Task: estimate the r2SCAN+rVV10 result for C4H8Cl3GaO in P21/m.
Answer: E_form -0.56 eV atom⁻¹

Q: What does r2SCAN meta-GGA give for BaNiGa in P213, cubic?
A: The E_form is -0.34 eV atom⁻¹.

Task: estimate the r2SCAN meta-GGA result for LaFeIn5 in P4/mmm, tetragonal.
Answer: E_form -0.31 eV atom⁻¹

Task: estimate the r2SCAN meta-GGA result for Ca8Rh2Au3 in Cmmm, orthorhombic.
Answer: E_form -0.53 eV atom⁻¹

Q: What does r2SCAN+rVV10 give for LaAgTe2 in P-421m, tetragonal?
A: The E_form is -1.15 eV atom⁻¹.

Q: What does r2SCAN+U give for BaCo(SO4)2 in P-1?
A: The E_form is -2.03 eV atom⁻¹.

Task: estimate the r2SCAN meta-GGA result for ordered NbIrSn0.5Ge0.5 in Pm, monoclinic.
Answer: E_form -0.67 eV atom⁻¹

Task: estimate the r2SCAN+rVV10 result for SrPuCl6 in R-3.
Answer: E_form -2.40 eV atom⁻¹

Q: What does r2SCAN meta-GGA give for La5InAl5 in P-6m2?
A: The E_form is -0.52 eV atom⁻¹.

Q: What does r2SCAN meta-GGA give for NiPdCuSn in I-4m2, tetragonal?
A: The E_form is -0.21 eV atom⁻¹.

Q: What does r2SCAN+U give for RaLa3Ni2O8 in Amm2, orthorhombic?
A: The E_form is -2.77 eV atom⁻¹.

Q: What does r2SCAN meta-GGA give for CmPt2 in Fd-3m, cubic?
A: The E_form is -1.12 eV atom⁻¹.

Q: What does r2SCAN meta-GGA give for EuNiH3 in Pm-3m?
A: The E_form is -0.50 eV atom⁻¹.

Q: What does r2SCAN meta-GGA give for Ca2Au9Ga3 in C222, orthorhombic?
A: The E_form is -0.44 eV atom⁻¹.

Q: What does r2SCAN meta-GGA give for Sr2CaWN4 in Pmn21?
A: The E_form is -1.16 eV atom⁻¹.

Task: estimate the r2SCAN meta-GGA result for La12Ir6In in Im-3, cubic.
Answer: E_form -0.64 eV atom⁻¹